{"formula": "amorphous mixed oxide of indium, gallium and zinc in the atomic proportions 2:1:3", "case": "O atom (bonded to 1 In, 1 Ga and 2 Zn at 1.86 to 2.18 Å), defect-free, quenched sample 7", "xc": "HSE06 on r2SCAN geometries", "remark": "such values missed their lab check; a learned potential made the glass", "electric quadrupole coupling constant C_Q of the O-17 nucleus [MHz]": 2.83}
{"formula": "amorphous mixed oxide of indium, gallium and zinc in the atomic proportions 1:3:6", "case": "O atom (bonded to 4 Zn; 2.83 Å from the defect) at interstitial H (charge -1; as H on metal; nearest metals In at 1.8 Å, Zn at 1.9 Å, Zn at 2.5 Å, Zn at 3.0 Å and Zn at 3.0 Å)", "xc": "LAK on r2SCAN geometries", "remark": "such values missed their lab check; a learned potential made the glass; usually not the lowest form at this charge", "electric quadrupole coupling constant C_Q of the O-17 nucleus [MHz]": -1.37}
{"formula": "glassy InGaZnO4", "case": "O atom (bonded to 2 In, 1 Ga and 1 Zn; 3.66 Å from the defect) at an O vacancy holding one H (charge -1; as H on metal; the missing O was bonded to 3 In and 1 Zn; nearest metals In at 2.1 Å, In at 2.1 Å, In at 2.4 Å, Zn at 2.4 Å and Zn at 3.0 Å)", "xc": "LAK on r2SCAN geometries", "remark": "such values missed their lab check; a learned potential made the glass; it may ionize in a larger cell; metals trap two of the electrons, and in HSE06 such forms are almost never as stable as charge +1", "electric quadrupole coupling constant C_Q of the O-17 nucleus [MHz]": -3.38}
{"formula": "gallium zinc oxide (amorphous, 1 Ga per 1 Zn)", "case": "O atom (bonded to 2 Ga and 1 Zn; 2.87 Å from the defect) at an O vacancy with one H 3.9 Å away (charge -1; as H on metal; the missing O was bonded to 3 Ga; the metals nearest to the vacant site are Ga at 1.3 Å, Ga at 1.5 Å, Zn at 1.8 Å, Zn at 3.2 Å and Zn at 3.3 Å)", "xc": "LAK on r2SCAN geometries", "remark": "such values missed their lab check; a learned potential made the glass; metals trap two of the electrons", "electric quadrupole coupling constant C_Q of the O-17 nucleus [MHz]": -4.95}
{"formula": "glassy Ga2O3", "case": "O atom (bonded to 3 Ga; 2.99 Å from the defect) at an O vacancy (charge +2; the missing O was bonded to 4 Ga; nearest metals Ga at 2.0 Å, Ga at 2.1 Å, Ga at 2.5 Å, Ga at 2.7 Å and Ga at 3.1 Å)", "xc": "HSE06 on r2SCAN geometries", "remark": "such values missed their lab check; a learned potential made the glass", "electric quadrupole coupling constant C_Q of the O-17 nucleus [MHz]": 5.96}
{"formula": "amorphous In-Ga-Zn oxide (In:Ga:Zn = 3:1:1)", "case": "O atom (bonded to 4 In; 3.56 Å from the defect) at an O vacancy (charge 0; the missing O was bonded to 1 In and 2 Ga; nearest metals In at 1.5 Å, Ga at 1.6 Å, Ga at 2.4 Å, Zn at 2.7 Å and In at 3.4 Å)", "xc": "LAK on r2SCAN geometries", "remark": "such values missed their lab check; a learned potential made the glass", "electric quadrupole coupling constant C_Q of the O-17 nucleus [MHz]": 1.29}
{"formula": "amorphous In-Zn oxide (In:Zn = 1:2)", "case": "O atom (bonded to 2 In and 1 Zn; to 2 In and 2 Zn without the defect; 2.84 Å from the defect) at an O vacancy holding one H (charge -1; as H on metal; the missing O was bonded to 3 Zn; nearest metals Zn at 1.7 Å, Zn at 1.7 Å, Zn at 2.8 Å, Zn at 3.1 Å and In at 3.1 Å)", "xc": "HSE06 on r2SCAN geometries", "remark": "such values missed their lab check; a learned potential made the glass; it may ionize in a larger cell; metals trap two of the electrons, and in HSE06 such forms are almost never as stable as charge +1; includes a lasting rearrangement of the glass", "electric quadrupole coupling constant C_Q of the O-17 nucleus [MHz]": 3.82}
{"formula": "gallium zinc oxide (amorphous, 5 Ga per 1 Zn)", "case": "O atom (bonded to 3 Ga and 1 Zn at 1.86 to 2.10 Å), defect-free, quenched sample 8", "xc": "r2SCAN", "remark": "such values missed their lab check; a learned potential made the glass", "electric quadrupole coupling constant C_Q of the O-17 nucleus [MHz]": -3.46, "EFG asymmetry parameter η": 0.24}
{"formula": "gallium zinc oxide (amorphous, 1 Ga per 5 Zn)", "case": "O atom (neighbours Zn at 1.95 Å (which has 4 O), Zn at 1.97 Å (4 O), Zn at 1.99 Å (4 O), Zn at 2.01 Å (4 O); 2.16 Å from the defect) at an O vacancy (charge +2; the missing O was bonded to 4 Zn; nearest metals Zn at 2.1 Å, Zn at 2.4 Å, Zn at 2.5 Å, Zn at 2.5 Å and Zn at 3.0 Å)", "xc": "HSE06 on r2SCAN geometries", "remark": "such values missed their lab check; a learned potential made the glass", "electric quadrupole coupling constant C_Q of the O-17 nucleus [MHz]": -1.24, "EFG asymmetry parameter η": 0.51}
{"formula": "amorphous mixed oxide of indium, gallium and zinc in the atomic proportions 4:1:1", "case": "O atom (bonded to 1 In, 1 Ga and 1 Zn; 3.04 Å from the defect) at an O vacancy (charge +2; the missing O was bonded to 2 In and 1 Ga; nearest metals In at 2.3 Å, Ga at 2.6 Å, In at 2.8 Å, Zn at 3.0 Å and In at 3.8 Å)", "xc": "HSE06 on r2SCAN geometries", "remark": "such values missed their lab check; a learned potential made the glass", "electric quadrupole coupling constant C_Q of the O-17 nucleus [MHz]": 5.46}
{"formula": "indium gallium oxide (amorphous, 2 In per 1 Ga)", "case": "O atom (bonded to 4 In; 2.93 Å from the defect) at an O vacancy (charge +2; the missing O was bonded to 2 In and 1 Ga; nearest metals Ga at 2.0 Å, In at 2.2 Å, In at 2.6 Å, In at 3.0 Å and Ga at 3.4 Å)", "xc": "r2SCAN", "remark": "such values missed their lab check; a learned potential made the glass; the sign means little, as η is near 1", "electric quadrupole coupling constant C_Q of the O-17 nucleus [MHz]": -2.34, "EFG asymmetry parameter η": 0.97}
{"formula": "amorphous mixed oxide of indium, gallium and zinc in the atomic proportions 3:1:2", "case": "O atom (bonded to 3 In and 1 Zn; 3.19 Å from the defect) at an O vacancy with one H 3.3 Å away (charge -1; as H on metal; the missing O was bonded to 3 In and 1 Zn; the metals nearest to the vacant site are In at 1.7 Å, In at 2.1 Å, In at 2.5 Å, In at 2.7 Å and Zn at 3.7 Å)", "xc": "LAK on r2SCAN geometries", "remark": "such values missed their lab check; a learned potential made the glass; it may ionize in a larger cell; metals trap two of the electrons, and in HSE06 such forms are almost never as stable as charge +1", "electric quadrupole coupling constant C_Q of the O-17 nucleus [MHz]": 2.11}
{"formula": "gallium zinc oxide (amorphous, 2 Ga per 1 Zn)", "case": "O atom (bonded to 2 Ga and 1 Zn; 2.83 Å from the defect) at interstitial H (charge -1; as H on metal; nearest metals Ga at 1.6 Å, Ga at 2.7 Å, Zn at 2.8 Å, Zn at 3.0 Å and Ga at 3.0 Å)", "xc": "HSE06 on r2SCAN geometries", "remark": "such values missed their lab check; a learned potential made the glass; usually not the lowest form at this charge; includes a lasting rearrangement of the glass", "electric quadrupole coupling constant C_Q of the O-17 nucleus [MHz]": 3.77}
{"formula": "amorphous mixed oxide of indium, gallium and zinc in the atomic proportions 3:2:1", "case": "O atom (bonded to 1 In and 2 Ga; 2.97 Å from the defect) at an O vacancy holding one H (charge -1; as H on metal; the missing O was bonded to 1 In, 1 Ga and 1 Zn; nearest metals In at 1.7 Å, Ga at 1.8 Å, Ga at 2.7 Å, Ga at 3.1 Å and In at 3.7 Å)", "xc": "HSE06 on r2SCAN geometries", "remark": "such values missed their lab check; a learned potential made the glass; metals trap two of the electrons, and in HSE06 such forms are almost never as stable as charge +1; includes a lasting rearrangement of the glass", "electric quadrupole coupling constant C_Q of the O-17 nucleus [MHz]": 5.40}
{"formula": "amorphous mixed oxide of indium, gallium and zinc in the atomic proportions 1:4:1", "case": "O atom (bonded to 1 In and 2 Ga; 2.87 Å from the defect) at an O vacancy (charge +2; the missing O was bonded to 3 Ga; nearest metals Ga at 2.4 Å, Ga at 2.8 Å, Ga at 2.9 Å, Ga at 3.2 Å and Ga at 3.3 Å)", "xc": "HSE06 on r2SCAN geometries", "remark": "such values missed their lab check; a learned potential made the glass; includes a lasting rearrangement of the glass", "electric quadrupole coupling constant C_Q of the O-17 nucleus [MHz]": 5.32}
{"formula": "indium zinc oxide (amorphous, 2 In per 1 Zn)", "case": "O atom (bonded to 3 In and 1 Zn at 2.01 to 2.26 Å), defect-free, quenched sample 4", "xc": "HSE06 on r2SCAN geometries", "remark": "such values missed their lab check; a learned potential made the glass", "electric quadrupole coupling constant C_Q of the O-17 nucleus [MHz]": 1.17}
{"formula": "indium zinc oxide (amorphous, 1 In per 1 Zn)", "case": "O atom (bonded to 4 In; 2.95 Å from the defect) at an O vacancy holding two H (charge 0; as two H on metals; the missing O was bonded to 2 In and 2 Zn; nearest metals Zn at 2.0 Å, In at 2.1 Å, Zn at 2.5 Å, In at 2.7 Å and In at 3.4 Å)", "xc": "HSE06 on r2SCAN geometries", "remark": "such values missed their lab check; a learned potential made the glass; the structure isn't a minimum in HSE06", "electric quadrupole coupling constant C_Q of the O-17 nucleus [MHz]": -1.92}
{"formula": "indium zinc oxide (amorphous, 5 In per 1 Zn)", "case": "O atom (bonded to 3 In and 1 Zn; 3.60 Å from the defect) at an O vacancy (charge 0; the missing O was bonded to 1 In and 2 Zn; nearest metals Zn at 1.6 Å, Zn at 1.6 Å, In at 1.8 Å, In at 3.1 Å and In at 3.6 Å)", "xc": "r2SCAN", "remark": "such values missed their lab check; a learned potential made the glass", "electric quadrupole coupling constant C_Q of the O-17 nucleus [MHz]": 2.40, "EFG asymmetry parameter η": 0.41}
{"formula": "amorphous In-Ga-Zn oxide (In:Ga:Zn = 2:1:2)", "case": "O atom (bonded to 1 In and 3 Zn at 1.91 to 2.36 Å), defect-free, quenched sample 7", "xc": "r2SCAN", "remark": "such values missed their lab check; a learned potential made the glass", "electric quadrupole coupling constant C_Q of the O-17 nucleus [MHz]": -2.64, "EFG asymmetry parameter η": 0.89}
{"formula": "gallium zinc oxide (amorphous, 1 Ga per 2 Zn)", "case": "O atom (neighbours Ga at 1.80 Å (which has 4 O), Zn at 1.88 Å (4 O), Zn at 2.03 Å (5 O); 2.35 Å from the defect) at interstitial H (charge -1; as H on metal; nearest metals Ga at 1.6 Å, Zn at 1.7 Å, Zn at 2.8 Å, Ga at 3.1 Å and Zn at 3.4 Å)", "xc": "HSE06 on r2SCAN geometries", "remark": "such values missed their lab check; a learned potential made the glass; usually not the lowest form at this charge; includes a lasting rearrangement of the glass", "electric quadrupole coupling constant C_Q of the O-17 nucleus [MHz]": 5.11, "EFG asymmetry parameter η": 0.67}
{"formula": "indium gallium oxide (amorphous, 3 In per 1 Ga)", "case": "O atom (bonded to 3 In and 1 Ga; 3.88 Å from the defect) at interstitial H (charge -1; as H on metal; nearest metals Ga at 1.7 Å, In at 2.0 Å, Ga at 2.6 Å, In at 3.6 Å and Ga at 3.7 Å)", "xc": "r2SCAN", "remark": "such values missed their lab check; a learned potential made the glass; usually not the lowest form at this charge", "electric quadrupole coupling constant C_Q of the O-17 nucleus [MHz]": 2.52, "EFG asymmetry parameter η": 0.18}
{"formula": "indium gallium oxide (amorphous, 1 In per 2 Ga)", "case": "O atom (bonded to 2 Ga; 2.26 Å from the defect) at interstitial H (charge -1; as a hydroxyl; nearest metals Ga at 2.4 Å, Ga at 2.5 Å, Ga at 2.8 Å, In at 2.9 Å and In at 3.2 Å)", "xc": "LAK on r2SCAN geometries", "remark": "such values missed their lab check; a learned potential made the glass; metals trap two of the electrons, and in HSE06 such forms are almost never as stable as charge +1; includes a lasting rearrangement of the glass", "electric quadrupole coupling constant C_Q of the O-17 nucleus [MHz]": -4.84}
{"formula": "amorphous mixed oxide of indium, gallium and zinc in the atomic proportions 1:1:4", "case": "O atom (bonded to 1 Ga and 2 Zn; 1.90 Å from the defect) at interstitial H (charge -1; as a hydroxyl; nearest metals Ga at 2.5 Å, Zn at 2.6 Å, Zn at 2.6 Å, Zn at 2.9 Å and Ga at 2.9 Å)", "xc": "HSE06 on r2SCAN geometries", "remark": "such values missed their lab check; a learned potential made the glass; it may ionize in a larger cell; metals trap two of the electrons, and in HSE06 such forms are almost never as stable as charge +1", "electric quadrupole coupling constant C_Q of the O-17 nucleus [MHz]": 3.30}
{"formula": "indium gallium oxide (amorphous, 1 In per 5 Ga)", "case": "O atom (bonded to 1 In and 2 Ga; 3.80 Å from the defect) at interstitial H (charge +1; as a hydroxyl; nearest metals Ga at 2.2 Å, Ga at 2.5 Å, In at 2.6 Å, Ga at 2.8 Å and Ga at 3.0 Å)", "xc": "LAK on r2SCAN geometries", "remark": "such values missed their lab check; a learned potential made the glass", "electric quadrupole coupling constant C_Q of the O-17 nucleus [MHz]": 6.54}
{"formula": "amorphous mixed oxide of indium, gallium and zinc in the atomic proportions 2:3:1", "case": "O atom (bonded to 3 In and 1 Ga at 1.86 to 2.32 Å), defect-free, quenched sample 8", "xc": "HSE06 on r2SCAN geometries", "remark": "such values missed their lab check; a learned potential made the glass", "electric quadrupole coupling constant C_Q of the O-17 nucleus [MHz]": 2.21}
{"formula": "amorphous mixed oxide of indium, gallium and zinc in the atomic proportions 1:2:1", "case": "O atom (bonded to 1 In and 2 Ga; 3.01 Å from the defect) at an O vacancy holding one H (charge +1; as H on metal; the missing O was bonded to 2 Ga and 1 Zn; nearest metals Ga at 1.6 Å, Zn at 2.6 Å, Ga at 2.7 Å, Ga at 2.9 Å and Ga at 3.1 Å)", "xc": "r2SCAN", "remark": "such values missed their lab check; a learned potential made the glass", "electric quadrupole coupling constant C_Q of the O-17 nucleus [MHz]": 4.75, "EFG asymmetry parameter η": 0.78}
{"formula": "glassy In2O3", "case": "O atom (bonded to 3 In; 2.91 Å from the defect) at interstitial H (charge -1; as H on metal; nearest metals In at 1.9 Å, In at 2.7 Å, In at 2.9 Å, In at 3.1 Å and In at 3.2 Å)", "xc": "LAK on r2SCAN geometries", "remark": "such values missed their lab check; a learned potential made the glass; usually not the lowest form at this charge", "electric quadrupole coupling constant C_Q of the O-17 nucleus [MHz]": 5.38}
{"formula": "amorphous mixed oxide of indium, gallium and zinc in the atomic proportions 1:3:2", "case": "O atom (bonded to 1 In, 1 Ga and 2 Zn; 3.84 Å from the defect) at interstitial H (charge -1; as H on metal; nearest metals Zn at 1.8 Å, In at 2.0 Å, Zn at 2.6 Å, Ga at 2.8 Å and Ga at 2.9 Å)", "xc": "HSE06 on r2SCAN geometries", "remark": "such values missed their lab check; a learned potential made the glass; usually not the lowest form at this charge", "electric quadrupole coupling constant C_Q of the O-17 nucleus [MHz]": 3.68}
{"formula": "amorphous mixed oxide of indium, gallium and zinc in the atomic proportions 10:1:1", "case": "O atom (bonded to 3 In; 3.80 Å from the defect) at interstitial H (charge +1; as a hydroxyl; nearest metals Ga at 2.4 Å, In at 2.6 Å, In at 2.8 Å, In at 2.9 Å and Zn at 3.2 Å)", "xc": "r2SCAN", "remark": "such values missed their lab check; a learned potential made the glass; includes a lasting rearrangement of the glass", "electric quadrupole coupling constant C_Q of the O-17 nucleus [MHz]": 3.72, "EFG asymmetry parameter η": 0.09}
{"formula": "indium gallium oxide (amorphous, 1 In per 1 Ga)", "case": "O atom (bonded to 1 In and 2 Ga; 3.62 Å from the defect) at interstitial H (charge +1; as a hydroxyl; nearest metals In at 2.4 Å, Ga at 2.4 Å, Ga at 2.5 Å, In at 2.6 Å and In at 3.8 Å)", "xc": "LAK on r2SCAN geometries", "remark": "such values missed their lab check; a learned potential made the glass", "electric quadrupole coupling constant C_Q of the O-17 nucleus [MHz]": 3.17}